{"compound": "Ba3 Bi1 Fe2 O9", "space_group": "P3̄m1, no. 164", "system": "neutral vacancy on the iron sublattice, 30 atoms/cell", "method": "PBEsol+DMFT", "maximum long-time d-shell magnetic moment in the paramagnetic phase [Bohr magnetons]": 3.745, "largest instantaneous d-shell moment m_inst [Bohr magnetons]": 3.909}
{"compound": "PdNi5", "space_group": "P-6m2", "method": "PBEsol+DMFT", "maximum long-time d-shell magnetic moment in the paramagnetic phase [Bohr magnetons]": 0.470, "largest instantaneous d-shell moment m_inst [Bohr magnetons]": 1.049, "mass enhancement m*/m": 2.554}
{"compound": "As2 Cs1 Ru2", "space_group": "I4/mmm, no. 139", "method": "PBEsol+DMFT", "maximum long-time d-shell magnetic moment in the paramagnetic phase [Bohr magnetons]": 0.137, "largest instantaneous d-shell moment m_inst [Bohr magnetons]": 1.503, "mass enhancement m*/m": 1.190}
{"compound": "Co3 Ru3 Ta2", "space_group": "Pmm2, no. 25", "method": "PBEsol+DMFT", "maximum long-time d-shell magnetic moment in the paramagnetic phase [Bohr magnetons]": 0.341, "largest instantaneous d-shell moment m_inst [Bohr magnetons]": 1.523}
{"compound": "Bi1 Mn1 Se3(010) slab", "space_group": "P2₁/m, no. 11", "system": "5.5 Å thin film", "method": "PBEsol+DMFT", "maximum long-time d-shell magnetic moment in the paramagnetic phase [Bohr magnetons]": 3.484, "largest instantaneous d-shell moment m_inst [Bohr magnetons]": 3.676}
{"compound": "Ta2VFe", "space_group": "Fm-3m", "method": "PBEsol+DMFT", "maximum long-time d-shell magnetic moment in the paramagnetic phase [Bohr magnetons]": 0.372, "largest instantaneous d-shell moment m_inst [Bohr magnetons]": 1.830, "mass enhancement m*/m": 1.322}
{"compound": "Fe2 Mn1 Ni2 Pt1(110) slab", "space_group": "P4mm, no. 99", "system": "3.7 Å thin film", "method": "PBEsol+DMFT", "remark": "not the ground state", "maximum long-time d-shell magnetic moment in the paramagnetic phase [Bohr magnetons]": 3.974, "largest instantaneous d-shell moment m_inst [Bohr magnetons]": 4.058}
{"compound": "Al1 Ru1 Ta1 V1", "space_group": "F4̄3m, no. 216", "method": "PBEsol+DMFT", "maximum long-time d-shell magnetic moment in the paramagnetic phase [Bohr magnetons]": 2.430, "largest instantaneous d-shell moment m_inst [Bohr magnetons]": 2.809}
{"compound": "B1 Fe2(100) slab", "space_group": "I4/mcm, no. 140", "system": "5.0 Å thin film", "method": "PBEsol+DMFT", "maximum long-time d-shell magnetic moment in the paramagnetic phase [Bohr magnetons]": 2.344, "largest instantaneous d-shell moment m_inst [Bohr magnetons]": 2.629}
{"compound": "TiVRhGa", "space_group": "F-43m", "system": "(110) surface, 4.3 Å film", "method": "PBEsol+DMFT", "maximum long-time d-shell magnetic moment in the paramagnetic phase [Bohr magnetons]": 2.782, "largest instantaneous d-shell moment m_inst [Bohr magnetons]": 3.111}
{"compound": "Co2 Ir1 W1", "system": "slab cut parallel to the (010) plane, ~9 Å slab cut parallel to {10-10} of the hexagonal parent structure, with Ru occupying the outermost Ir sites", "method": "PBEsol+DMFT", "maximum long-time d-shell magnetic moment in the paramagnetic phase [Bohr magnetons]": 0.394, "largest instantaneous d-shell moment m_inst [Bohr magnetons]": 1.594, "mass enhancement m*/m": 1.443}
{"compound": "C2 N3 Ti2 W3", "space_group": "P3m1, no. 156", "system": "oxygen at the carbon position (next to 6 W), 1 out of 8", "method": "PBEsol+DMFT", "maximum long-time d-shell magnetic moment in the paramagnetic phase [Bohr magnetons]": 0.156, "largest instantaneous d-shell moment m_inst [Bohr magnetons]": 1.495}
{"compound": "B6 Cr1 Ta2", "space_group": "P6/mmm, no. 191", "system": "aluminum at the boron position (site 1 of 2), 1 out of 24", "method": "PBEsol+DMFT", "maximum long-time d-shell magnetic moment in the paramagnetic phase [Bohr magnetons]": 1.538, "largest instantaneous d-shell moment m_inst [Bohr magnetons]": 2.393}
{"compound": "Ni1 O4 V1(001) slab", "space_group": "C2/m, no. 12", "system": "12.0 Å thin film", "method": "PBEsol+DMFT", "maximum long-time d-shell magnetic moment in the paramagnetic phase [Bohr magnetons]": 1.067, "largest instantaneous d-shell moment m_inst [Bohr magnetons]": 1.459, "mass enhancement m*/m": 2.137}
{"compound": "LuCrO4", "space_group": "I41/amd", "method": "PBEsol+DMFT", "maximum long-time d-shell magnetic moment in the paramagnetic phase [Bohr magnetons]": 0.930, "largest instantaneous d-shell moment m_inst [Bohr magnetons]": 1.802}
{"compound": "TiAu2", "space_group": "I4/mmm", "system": "Zn substituting for Au, 1 in 18", "method": "PBEsol+DMFT", "maximum long-time d-shell magnetic moment in the paramagnetic phase [Bohr magnetons]": 0.473, "largest instantaneous d-shell moment m_inst [Bohr magnetons]": 1.713}
{"compound": "Co4 Fe1 Mn5(110) slab", "space_group": "P4/mmm, no. 123", "system": "4.0 Å thin film", "method": "PBEsol+DMFT", "maximum long-time d-shell magnetic moment in the paramagnetic phase [Bohr magnetons]": 3.911, "largest instantaneous d-shell moment m_inst [Bohr magnetons]": 3.988}
{"compound": "Sr2RuNbO6", "space_group": "Fm-3m", "system": "Fe substituting for Ru, 1 in 4", "method": "PBEsol+DMFT", "maximum long-time d-shell magnetic moment in the paramagnetic phase [Bohr magnetons]": 4.680, "largest instantaneous d-shell moment m_inst [Bohr magnetons]": 4.711}
{"compound": "Ni5PdFe2", "space_group": "I4/mmm", "method": "PBEsol+DMFT", "maximum long-time d-shell magnetic moment in the paramagnetic phase [Bohr magnetons]": 2.640, "largest instantaneous d-shell moment m_inst [Bohr magnetons]": 2.828}
{"compound": "N2 Sc1 Ti2", "space_group": "Immm, no. 71", "method": "PBEsol+DMFT", "maximum long-time d-shell magnetic moment in the paramagnetic phase [Bohr magnetons]": 0.116, "largest instantaneous d-shell moment m_inst [Bohr magnetons]": 1.488, "mass enhancement m*/m": 1.146}
{"compound": "Al2 Co1 Ta1(110) slab", "space_group": "P4/mmm, no. 123", "system": "10.0 Å thin film", "method": "PBEsol+DMFT", "maximum long-time d-shell magnetic moment in the paramagnetic phase [Bohr magnetons]": 0.527, "largest instantaneous d-shell moment m_inst [Bohr magnetons]": 1.416, "mass enhancement m*/m": 1.543}
{"compound": "Cr1 Fe4 Ir1", "space_group": "F4̄3m, no. 216", "system": "cobalt at the iridium position, 1 out of 4", "method": "PBEsol+DMFT", "maximum long-time d-shell magnetic moment in the paramagnetic phase [Bohr magnetons]": 3.532, "largest instantaneous d-shell moment m_inst [Bohr magnetons]": 3.804}
{"compound": "Cr1 P1 Pt5", "space_group": "P4/mmm, no. 123", "system": "antimony at the chromium position, 1 out of 4", "method": "PBEsol+DMFT", "maximum long-time d-shell magnetic moment in the paramagnetic phase [Bohr magnetons]": 4.016, "largest instantaneous d-shell moment m_inst [Bohr magnetons]": 4.155}
{"compound": "Hf1 Se8 V2 Zr1", "space_group": "C2/m, no. 12", "system": "two-dimensional crystal, N = 2 layers", "method": "PBEsol+DMFT", "maximum long-time d-shell magnetic moment in the paramagnetic phase [Bohr magnetons]": 1.087, "largest instantaneous d-shell moment m_inst [Bohr magnetons]": 2.017, "mass enhancement m*/m": 1.952}
{"compound": "Al3 Nb1 Ti2(112̄0) slab", "space_group": "P3̄m1, no. 164", "system": "4.5 Å thin film", "method": "PBEsol+DMFT", "maximum long-time d-shell magnetic moment in the paramagnetic phase [Bohr magnetons]": 0.404, "largest instantaneous d-shell moment m_inst [Bohr magnetons]": 1.763, "mass enhancement m*/m": 1.286}
{"compound": "LaNiGeN", "space_group": "P4/nmm", "method": "PBEsol+DMFT", "maximum long-time d-shell magnetic moment in the paramagnetic phase [Bohr magnetons]": 0.084, "largest instantaneous d-shell moment m_inst [Bohr magnetons]": 0.989, "mass enhancement m*/m": 1.210}
{"compound": "TiIrSi", "space_group": "Pnma", "system": "Li substituting for Ti, 1 in 8", "method": "PBEsol+DMFT", "maximum long-time d-shell magnetic moment in the paramagnetic phase [Bohr magnetons]": 0.176, "largest instantaneous d-shell moment m_inst [Bohr magnetons]": 1.602}
{"compound": "λ-MnO₂", "method": "PBEsol+DMFT", "remark": "not the ground state", "maximum long-time d-shell magnetic moment in the paramagnetic phase [Bohr magnetons]": 2.935, "largest instantaneous d-shell moment m_inst [Bohr magnetons]": 3.143}
{"compound": "Nb1 Rh1", "space_group": "P4/mmm, no. 123", "method": "PBEsol+DMFT", "maximum long-time d-shell magnetic moment in the paramagnetic phase [Bohr magnetons]": 0.097, "largest instantaneous d-shell moment m_inst [Bohr magnetons]": 1.727}
{"compound": "TiCo2NiSi2", "space_group": "Pmn21", "method": "PBEsol+DMFT", "maximum long-time d-shell magnetic moment in the paramagnetic phase [Bohr magnetons]": 0.169, "largest instantaneous d-shell moment m_inst [Bohr magnetons]": 1.601, "mass enhancement m*/m": 1.304}
{"compound": "B2 MnPd", "space_group": "Pm3̄m, no. 221", "system": "lithium at the palladium position, 1 out of 16", "method": "PBEsol+DMFT", "maximum long-time d-shell magnetic moment in the paramagnetic phase [Bohr magnetons]": 3.899, "largest instantaneous d-shell moment m_inst [Bohr magnetons]": 3.984}
{"compound": "Ge1 Se2", "space_group": "I4̄2d, no. 122", "system": "titanium at the germanium position, 1 out of 16", "method": "PBEsol+DMFT", "maximum long-time d-shell magnetic moment in the paramagnetic phase [Bohr magnetons]": 0.000, "largest instantaneous d-shell moment m_inst [Bohr magnetons]": 1.438}